First-principles data

Crystal, Symmetry, System, Theory, Result
CuBeO₂, P4₂/mmc, -, r2SCAN+U+rVV10, ΔEf -1.90 eV atom⁻¹
Sr₅GeAs₂, Pbam, -, r2SCAN, ρ 4.16 g/cm³; energy relative to competing phases 31 meV per atom; cohesive energy (E_coh) 3.38 eV atom⁻¹
Co₆C₉H₁₄Se₆, Cm, -, r2SCAN, ρ 3.42 g/cm³; energy relative to competing phases 71 meV per atom; cohesive energy (E_coh) 4.30 eV atom⁻¹
CoPd₅Si₂, P4̄, -, r2SCAN, shear modulus μ 31 GPa; Young's modulus E 87 GPa
Ti₃MoMn₄, Im3̄m, -, r2SCAN, incompressibility 178 GPa
Bi₂Mn₂O₃Se₂, I4/mmm, -, r2SCAN, ρ 7.89 g/cm³; energy relative to competing phases 123 meV per atom; cohesive energy (E_coh) 3.93 eV atom⁻¹
Sr2ZnCoO4, Pmc21, -, r2SCAN+U, ΔEf -2.17 eV atom⁻¹
CoFeVO₅, Cmc2₁, -, r2SCAN+U, magnetic moment 0.00 μB/atom
CaPtAl₂, Cmcm, -, r2SCAN, ΔEf -0.93 eV atom⁻¹
Ag2CuPO4, P21/c, -, r2SCAN+rVV10, ρ 6.09 g/cm³; energy relative to competing phases 60 meV per atom; cohesive energy (E_coh) 4.46 eV atom⁻¹; total DOS at the Fermi energy 0.06 per eV per atom
Li₂FeP₄O₁₂, Pnna, element: Li, HSE06, avg. E_bind per Li atom 4.87 eV; mean deinsertion voltage from the starting composition to the Li-free host 4.87 V; ΔV/V0 on Li insertion (V0 = volume of the Li-free host) 6.0 %; decomposition energy after full lithium extraction (negative if stable) 104 meV per atom; calculated bandgap after full lithium extraction 1.51 eV
RaAt₂, Fm3̄m, -, HSE06, calculated bandgap energy 3.37 eV
RuSb₂O₆, P4₂/mnm, (110)-oriented surface, r2SCAN, vacuum work function 5.44 eV
Fe₃RhAl₄, P4/mmm, "double counting: fixed, bands: r2scan, kelvin: 600", "r2SCAN+DMFT at 600 K with a fixed double counting, paramagnetic", energy gap from paramagnetic DMFT 0.0 eV; maximum persistent local magnetic moment along one axis in the paramagnetic state (DMFT) 1.00 μB; maximum DMFT instantaneous local moment √⟨m_z²⟩ 1.85 μB
Cs₂SnI₄Cl₂, C2/m, -, r2SCAN, ΔEf -1.30 eV atom⁻¹
SnV₃O₉, Cc, -, r2SCAN+DMFT at 600 K, relative contribution of one type of magnetic ion to the states at the poorer band edge (DMFT) 32 %
NaNi₄O₈, C2/m, (001)-oriented surface, r2SCAN, valence band maximum below the vacuum level 3.96 eV
MoTcBr₇, P1̄, -, r2SCAN+rVV10, volume 28.7 Å^3/atom
Fe₃Co₂Ga₃, R3m, -, r2SCAN, magnetic moment 1.24 μB/atom
AlSn₂Bi, Pmn2₁, -, r2SCAN+rVV10, volume 33.4 Å^3/atom
CuTaO3, R-3c, -, r2SCAN+rVV10, incompressibility 242 GPa
BiNiO2F, Cc, -, r2SCAN, ΔEf -1.55 eV atom⁻¹
NiPd2O3, P42/mmc, -, r2SCAN+U, largest site-resolved magnetic moment 1.53 μB; magnetisation μ0M 0.00 T; modulus of the electron spin polarization P(EF) 0.00 %; energy change from FM to the most stable non-FM ordering -13.5 meV per magnetic atom
GaSbPo₂, R3̄m, -, r2SCAN+D4, ΔEf -0.01 eV atom⁻¹
Cu2RuTe3, Pca21, -, r2SCAN+rVV10, volume 19.9 Å^3/atom
Tl₂RaGeTe₄, I4̄2m, -, r2SCAN, volume 36.7 Å^3/atom
Zr₄V₃CrAs₄, P4/mmm, (112)-oriented surface, r2SCAN, γ_surf 1.51 J/m^2
Pb₃S, P3, -, r2SCAN+rVV10, calculated bandgap energy 0.00 eV
Al₂Si₂O₇, P1̄, -, HSE06, calculated bandgap energy 7.70 eV
ZrNiCu₂, Cmcm, -, r2SCAN, ΔEf -0.20 eV atom⁻¹
Ba₃Mn₂Cu₄As₂Te₄, I4/mmm, -, r2SCAN+rVV10, ΔEf -0.87 eV atom⁻¹
Ba2AgAu6, Amm2, -, r2SCAN, magnetic moment 0.00 μB/atom